Computed values

Calculations on PtF4 in P2/c with r2SCAN+rVV10 yield a minimum platinum–fluorine bond distance d_min of 1.87 Å. With r2SCAN+U, we obtain for Fe3VP6O24 in R3 a minimum phosphorus–oxygen bond distance d_min of 1.52 Å, a minimum vanadium–oxygen bond distance d_min of 1.83 Å and a minimum iron–oxygen bond distance d_min of 1.95 Å. Calculations on SnCrMnCl6 in Cc with r2SCAN+U+rVV10 yield a minimum chromium–chlorine bond distance d_min of 2.40 Å, a minimum manganese–chlorine bond distance d_min of 2.50 Å and a minimum tin–chlorine bond distance d_min of 2.67 Å. Calculations on W5Nb2 in R-3m with DFT-r2SCAN yield a shortest W–W distance of 2.69 Å and a minimum niobium–tungsten bond distance d_min of 2.77 Å. With DFT-r2SCAN, we obtain for Pt4Pd3Rh in Immm a minimum rhodium–platinum bond distance d_min of 2.68 Å, a shortest Pd–Pd distance of 2.72 Å, a shortest Pt–Pt distance of 2.72 Å and a minimum rhodium–palladium bond distance d_min of 2.72 Å. With DFT-r2SCAN, we obtain for Fe4NbSi2 in P42/mnm a minimum iron–silicon bond distance d_min of 2.34 Å and a minimum niobium–silicon bond distance d_min of 2.79 Å. Calculations on K2HgN2O6 in C2/m with DFT-r2SCAN yield a minimum nitrogen–oxygen bond distance d_min of 1.25 Å, a minimum potassium–oxygen bond distance d_min of 2.80 Å and a minimum mercury–oxygen bond distance d_min of 3.34 Å. With r2SCAN+rVV10, we obtain for Au2NpCsSb2 in P-3m1 a minimum gold–antimony bond distance d_min of 2.72 Å, a minimum neptunium–gold bond distance d_min of 3.20 Å and a minimum cesium–antimony bond distance d_min of 3.88 Å. Calculations on CaYMg2Au4 in P4/mmm with DFT-r2SCAN yield a minimum magnesium–gold bond distance d_min of 2.97 Å, a minimum yttrium–gold bond distance d_min of 2.97 Å and a minimum calcium–gold bond distance d_min of 3.02 Å. With r2SCAN+rVV10, we obtain for NbRbCs2Te4 in I-42m a minimum niobium–tellurium bond distance d_min of 2.63 Å, a minimum rubidium–tellurium bond distance d_min of 3.56 Å and a minimum cesium–tellurium bond distance d_min of 3.71 Å. Calculations on Al3CoO6 in R3 with r2SCAN+U yield a minimum aluminum–oxygen bond distance d_min of 1.84 Å and a minimum cobalt–oxygen bond distance d_min of 1.92 Å. Calculations on Sr2Au4Ge3As in P-4m2 with DFT-r2SCAN yield a minimum gold–germanium bond distance d_min of 2.52 Å, a minimum gold–arsenic bond distance d_min of 2.67 Å and a minimum strontium–germanium bond distance d_min of 3.45 Å.